Simulation summary

* amorphous mixed oxide of indium, gallium and zinc in the atomic proportions 3:1:2, O atom (bonded to 1 In, 1 Ga and 2 Zn; 2.22 Å from the defect) at interstitial H (charge -1; as H on metal; nearest metals Zn at 1.8 Å, In at 1.8 Å, Ga at 2.3 Å, Zn at 2.6 Å and In at 3.5 Å): r²SCAN (remark: such values missed their lab check; a learned potential made the glass; usually not the lowest form at this charge) oxygen-17 quadrupolar coupling C_Q -2.86 MHz, quadrupolar asymmetry 0.76
* amorphous InGaZnO4 of low density (5.53 g/cm³), O atom (bonded to 1 In, 2 Ga and 1 Zn at 1.94 to 2.23 Å), defect-free, quenched sample 2: r²SCAN with semicore states (remark: such values missed their lab check; a learned potential made the glass) oxygen-17 quadrupolar coupling C_Q -3.12 MHz